Relaxed structures from a DFT study of an SnS-type monolayer of GeS; at +4% strain along the armchair axis with the other axis held

They can include metastable forms, forms that only their symmetry keeps from distorting, and reference structures, such as a clean host or a free molecule. Many lattices were held, and may come from another functional.

A free-standing sheet (2 Ge and 2 S atoms), relaxed in r2SCAN+rVV10:
4
Lattice="4.7798 0 0 0 3.5349 0 0 0 17" pbc="T T F"
S 1.346 0 7.034
Ge 2.738 1.767 7.937
Ge 0.087 0 9.063
S 1.478 1.767 9.966

A free-standing sheet (2 Ge and 2 S atoms), relaxed in r2SCAN:
4
Lattice="4.8777 0 0 0 3.5353 0 0 0 17" pbc="T T F"
S 1.37 0 7.034
Ge 2.768 1.768 7.926
Ge 0.115 0 9.074
S 1.512 1.768 9.966

A free-standing sheet (2 Ge and 2 S atoms), relaxed in PBEsol:
4
Lattice="4.1926 0 0 0 3.7362 0 0 0 17" pbc="T T F"
S 1.191 0 7.005
Ge 2.477 1.868 7.943
Ge 0.001 0 9.057
S 1.286 1.868 9.995

A free-standing sheet (2 Ge and 2 S atoms), relaxed in LDA:
4
Lattice="4.1232 0 0 0 3.7149 0 0 0 17" pbc="T T F"
S 1.16 0 7.016
Ge 2.447 1.857 7.932
Ge 4.112 0 9.068
S 1.276 1.857 9.984
